Simulation summary

compound, system, method, remark, length of the shortest adsorbate-to-surface H-Si bond [Å]
"atomic H adsorbed on Si(111), with one F on each top Si atom", coverage 0.87 per nm², r2SCAN+rVV10, an idealized termination; a bond of the surface opens, 1.49